compound	symmetry	case	functional	remark	result
AlN	-	Mg$_\text{Al}$-C$_\text{N}$, charge -1, spin 1/2, about C3v symmetry, nucleus: Al with 4 N at 1.86 to 1.91 Å, 4.92 Å from the atom with the most spin, mean of 3 alike	DD-PBE0 on HSE06 geometries	-	quadrupole coupling eQVzz/h of ²⁷Al -1.97 MHz; net spin on the atom (in its Voronoi cell) 0.002 electrons
m-ZrO$_{2}$	-	Cl$_\text{O}$-Al$_\text{Zr}$, charge +1, spin 1/2, on the O site with 3 Zr at a mean 2.09 Å, about C1 symmetry, nucleus: Al with 5 O at 1.81 to 2.04 Å and 1 Cl at 2.31 Å, part of the defect, 3.16 Å from the atom with the most spin	PBEsol on HSE06 geometries	this charge is never the stable one	quadrupole coupling eQVzz/h of ²⁷Al -4.07 MHz; net spin on the atom (in its Voronoi cell) -0.001 electrons
o-HfO$_{2}$	Pca2$_{1}$, orthorhombic	N$_\text{O}$-Al$_\text{Hf}$, charge -1, spin 1/2, on the O site with 3 Hf at a mean 2.10 Å, about C1 symmetry, nucleus: Al with 5 O at 1.92 to 2.09 Å and 1 N at 1.97 Å, part of the defect, 1.97 Å from the atom with the most spin	DD-PBE0 on HSE06 geometries	the electron may be partly the host's own	quadrupole coupling eQVzz/h of ²⁷Al -6.80 MHz; net spin on the atom (in its Voronoi cell) -0.003 electrons
θ-Al$_{2}$O$_{3}$	-	H$_\text{i}$-Mg$_\text{Al}$, charge -1, spin 1/2, on the Al site with 6 O at a mean 1.93 Å, about C1 symmetry, nucleus: Al with 4 O at 1.77 to 1.79 Å and 1 H at 1.99 Å, 1.99 Å from the atom with the most spin	PBEsol on HSE06 geometries	this charge is never the stable one; the sign means little, as η is near 1	quadrupole coupling eQVzz/h of ²⁷Al 4.86 MHz
zircon-type HfSiO$_{4}$	-	P$_\text{Si}$-Al$_\text{Si}$, charge -1, spin 1/2, about C1 symmetry, nucleus: Al with 4 O at 1.72 to 1.73 Å, part of the defect, 3.75 Å from the atom with the most spin	DD-PBE0 on HSE06 geometries	this charge is never the stable one	quadrupole coupling eQVzz/h of ²⁷Al -9.74 MHz; net spin on the atom (in its Voronoi cell) 0.000 electrons
cubic diamond (C)	-	O$_\text{C}$-Al$_\text{C}$, charge 0, spin 1/2, about Cs symmetry, nucleus: Al with 1 O at 1.71 Å and 3 C at 1.77 to 1.80 Å, part of the defect, 2.66 Å from the atom with the most spin	DFT-HSE06	-	quadrupole coupling eQVzz/h of ²⁷Al 23.6 MHz; field-gradient asymmetry η 0.13; net spin on the atom (in its Voronoi cell) 0.007 electrons; net d spin on the atom (in its PAW sphere) 0.001 electrons
4H-SiC	P6$_{3}$mc, hexagonal	Be$_\text{Si}$-Al$_\text{Si}$, 4H polytype, charge -1, spin 1, on the hexagonal site of Si and the hexagonal site of Si, about C1 symmetry, nucleus: Al with 4 C at 1.96 to 2.01 Å, part of the defect, 3.63 Å from the atom with the most spin	PBEsol on HSE06 geometries	the ground state is unsure	quadrupole coupling eQVzz/h of ²⁷Al 5.63 MHz; net spin on the atom (in its Voronoi cell) 0.032 electrons